Simulation summary

When an O atom (bonded to 2 Ga and 2 Zn; 3.87 Å from the defect) at an O vacancy holding two H (charge +2; as one H on metal and a hydroxyl; the missing O was bonded to 2 Ga and 2 Zn; nearest metals Ga at 1.8 Å, Zn at 2.6 Å, Zn at 2.9 Å, Ga at 3.0 Å and Zn at 3.1 Å) in gallium zinc oxide (amorphous, 1 Ga per 1 Zn) is calculated with LAK on r2SCAN geometries (remark: such values missed their lab check; a learned potential made the glass), the ¹⁷O C_Q is -2.04 MHz. We ran r2SCAN on orthorhombic HfO2 (space group Pbca, antipolar) (in-plane lattice fixed to the polar phase's (011) plane at 0% biaxial strain, most stable orientation of this phase) (remark: not checked against measurements) and found that its computed VBM–CBM gap is 4.87 eV. When the gas-phase reaction Hf(OMe)3(SH) → Hf(OMe)3 + SH is calculated with r2SCAN-D4//PBE0-D3(BJ) (remark: not checked against measurements), the bond dissociation enthalpy, ΔH_298 is 390.0 kJ/mol. We ran RPBE//rev-vdW-DF2 on AlH3(N(CH3)3) adsorbed on Al-terminated θ-CuAl2(001) (remark: the same calculation in rev-vdW-DF2 missed its lab check on binding energies) and found that its adsorption Gibbs free energy ΔG_ads(T, p) at T = 200 °C and p = 10 Pa, harmonic approximation is 0.33 eV, its adsorption Gibbs free energy ΔG_ads(T, p) at T = 300 °C and p = 10 Pa, harmonic approximation is 0.60 eV and its adsorption Gibbs free energy ΔG_ads(T, p) at T = 400 °C and p = 10 Pa, harmonic approximation is 0.88 eV. We ran r2SCAN+rVV10 on the SnS-type GeS monolayer (at +2% biaxial strain, in a form with the polar displacement turned along the zigzag axis, on the polar form's lattice) (remark: not checked against measurements) and found that its energy relative to the polar phase is 907.30 meV per 4-atom cell. We ran RPBE//rev-vdW-DF2 on SiH2Br2(ads) → SiHBr2(ads) + H(ads) on Si-terminated Mo3Si(110) (remark: not checked against measurements) and found that its ΔEr (each adsorbed species calculated separately) is 0.37 eV. We ran r2SCAN on r2SCAN+rVV10 geometries on a free-standing (110)-cut slab of CaF₂-type CeO2 (Fm-3m) containing 8 cation planes (2 O_ads (peroxide)/42 Å² on each face) (remark: not checked against measurements) and found that its surface energy per unit area (mean of both faces, relative to the crystal and free O2 at 0 K) is 1.45 J/m2, its energy relative to the bulk cubic (fluorite, Fm-3m) phase and free O2 at 0 K is 472.5 meV per cation, its peroxide formation energy per added O, referenced to the clean slab and O2 (negative = exothermic) is 0.308 eV and its absolute vacuum-level difference between the two surfaces is 0.00 eV. When an O vacancy near the interface of amorphous SiO2 on amorphous InGaZnO4 (model 2) (0.4 Å into the amorphous SiO2 from interface 1, total charge +2, reaction: H in the O vacancy + H on a nearby anion → the vacancy + H2) is calculated with r2SCAN (remark: one path at one site in one model; the end is hardly a minimum; not checked against measurements), the energy change of the reaction (products minus reactants) is 1.82 eV. When the reaction Ti(C6H6)2* → Ti(cyclo[CCHCHCHCHCH])(C6H6)* + H* on Al-terminated γ-TiAl(110) is calculated with r2SCAN+rVV10//rev-vdW-DF2 (remark: the same calculation in rev-vdW-DF2 missed its lab check; the energy of spin polarization is rev-vdW-DF2's; the barrier may be too low, as DFT didn't follow the whole path; the slab's lower magnetic state isn't used), the barrier height from the adsorbed reactant to the transition state is 0.74 eV and the TS energy vs. gas-phase reactant is -0.01 eV. We ran HSE06 + a hydrogenic model with r2SCAN's band mass on W on In's site in wurtzite InN in P63mc (remark: an unsure finite-size correction; spin-orbit coupling matters here, and is left out; less sure for a partly filled d or f shell; this method missed its lab check) and found that its (+3/+2) triple donor level above the valence band is 0.63 eV, its (+3/+2) triple donor level below the conduction band is 0.05 eV, its (+2/+1) double donor level above the valence band is 0.66 eV, its (+2/+1) double donor level below the conduction band is 0.02 eV, its (+1/0) donor level above the valence band is 0.68 eV and its (+1/0) donor level below the conduction band is 0.00 eV. When near-interfacial V_O in an amorphous HfO2/InGa3Zn2O8 bilayer, both layers amorphous (z = 5.0 Å into a-InGa3Zn2O8 (z = 0 at interface 1), bonding neighbors: 2 Ga, 1 Zn, EF = 0 at the a-InGa3Zn2O8 VBM, O2 molecules as chemical potential reference) is calculated with r2SCAN (remark: one site in one model; includes a wider rearrangement of the stack; a lower structure may be missing; not checked against measurements), the E_form(q = +2) is -1.32 eV. We ran optB88-vdW//rev-vdW-DF2 on cleavage of chlorine from surface-bound WO2Cl, with WO2 and Cl both staying adsorbed, on tetragonal WSi2(112) terminated by silicon (remark: this method puts whole depositions too far uphill; the surface itself rearranges) and found that its ΔEr (each adsorbed species calculated separately) is -0.08 eV. When a freestanding (111)-oriented monoclinic ZrO2 (P21/c) thin film with a thickness of 3 cation layers (H2O adsorbed on both faces, 4 per 49 Å² on each) is calculated with r2SCAN+rVV10 (remark: not checked against measurements; sensitive to the arrangement of H; the k-mesh can miss a band edge), the depth of the bulk conduction band minimum below the mean vacuum level of the two faces is 2.22 eV. When the reaction Ta((CH3)3CN)(N(CH3)2)3(NH2)* → Ta((CH3)3CN)(HN(CH3)2)(N(CH3)2)2(NH)* on N-terminated ε-TaN(10-11) is calculated with rev-vdW-DF2 (remark: this method puts whole depositions too far uphill), the ΔEr (each adsorbed species calculated separately) is -0.03 eV. We ran ωB97M-V/SMD//B3LYP-D4 with no outer waters and a literature proton hydration energy on the dissociation of [Mo(OH)2(H2O)4]⁺ into [Mo(OH)3(H2O)3] and H⁺ in aqueous solution (remark: this method missed its lab check; the method's mean absolute error on like measurements is 4.1 log units) and found that its pKa value at 25 °C is 7.4 and its ΔG°_rxn(25 °C) is 42.4 kJ/mol. When the band of the Ge-Si stretch of SiH2 bonded to C and Ge (one mode per cell) at the reacting site after the step SiH3CH3(g) → SiH2CH3* + H* (at two bonded surface atoms (bare Ge and bare Ge)) on otherwise H-terminated Ge(110) (cell area 1.4 nm²) is calculated with r2SCAN+rVV10 (remark: the product may have lower forms), the mean internuclear distance r of the bonds taking part in the stretch is 2.393 Å and the bond-parallel Cartesian force constant k∥ between the two bonded atoms is 8.0 eV/Å². When diffusion of interstitial Ta in zirconium(III) nitride in Fm-3m, cubic is calculated with r2SCAN (remark: not checked against measurements), the activation energy for migration in three dimensions is 1.28 eV and the transition-state solution energy of Ta, highest saddle, vs. elemental bulk Ta is 12.02 eV. When the reaction O-H* + MoCl5 → O-MoCl4* + HCl on methylated amorphous SiO2 as a model for SiOCH, with 2.8 Si–CH3 nm⁻² and 1.4 OH nm⁻² (1.45 nm² supercell) is calculated with r2SCAN+rVV10 (remark: not checked against measurements; one patch of a glass that a learned potential made; the slab may have a lower form), the energy of the adsorbed products relative to the separated reactants is -0.62 eV, the reaction energy to the fully separated products, referenced to the separated reactants is -0.33 eV and the desorption energy of the gaseous by-product is 0.28 eV. We ran PBE0-D3(BJ) on the gas-phase reaction BH2(NH2) → BH + NH3 and found that its imaginary frequency of the transition state (absolute value) is 1445 cm-1, its transition-state B-H bond length (bond being broken) is 1.497 Å, its transition-state B-N bond length (bond being broken) is 1.525 Å and its N-H distance of the forming bond at the TS is 1.163 Å. We ran LAK on r2SCAN geometries on a Zn atom (bonded to 4 O at 1.92 to 2.10 Å) in indium zinc oxide (amorphous, 1 In per 5 Zn) (sample 1, generated by quenching, no defect introduced) (remark: such values missed their lab check; a learned potential made the glass) and found that its ⁶⁷Zn quadrupolar coupling constant C_Q is 19.2 MHz. When an O atom (bonded to 3 In and 1 Zn; 3.56 Å from the defect) at an O vacancy holding one H (charge +1; as H on metal; the missing O was bonded to 2 In and 1 Zn; nearest metals In at 2.1 Å, In at 2.1 Å, Zn at 2.2 Å, In at 3.2 Å and Zn at 3.2 Å) in amorphous 5:1:3 indium-gallium-zinc oxide is calculated with r2SCAN (remark: such values missed their lab check; a learned potential made the glass), the ¹⁷O C_Q is -1.16 MHz and the η (EFG) is 0.47. We ran HSE06 on r2SCAN geometries on an O atom (bonded to 4 In; 3.25 Å from the defect) at an O vacancy holding one H (charge +1; as H on metal; the missing O was bonded to 3 In; nearest metals In at 2.3 Å, In at 2.7 Å, In at 2.8 Å, In at 2.8 Å and In at 3.6 Å) in In2O3 (amorphous) (remark: such values missed their lab check; a learned potential made the glass) and found that its ¹⁷O C_Q is 4.54 MHz. We ran r2SCAN+rVV10 on the reaction Ta(NtBu)(NMe2)3 → C10H26N4Ta* + H* (by C-H scission; Ta(NtBu)(NMe2)3 = (tert-butylimido)tris(dimethylamido)tantalum) on bare Ru(0001) surface (1.01 nm² supercell) (remark: this method missed its lab check on barriers; crowded by its periodic images) and found that its reaction barrier from the adsorbed state is 0.43 eV and its TS energy relative to separated reactants is -3.59 eV. We ran LAK on r2SCAN geometries on a Zn atom (with a share of the trapped electrons; neighbours O at 1.98, 2.05 and 2.07 Å; nearest metal In at 2.57 Å; 2.03 Å from the defect) at an O vacancy (charge 0; the missing O was bonded to 3 In and 1 Zn; nearest metals In at 1.7 Å, Zn at 2.0 Å, In at 2.5 Å, In at 2.9 Å and In at 2.9 Å) in low-density a-InGaZnO4 model with ρ = 5.53 g·cm⁻³ (remark: such values missed their lab check; a learned potential made the glass) and found that its ⁶⁷Zn quadrupolar coupling constant C_Q is 17.1 MHz and its η (EFG) is 0.30.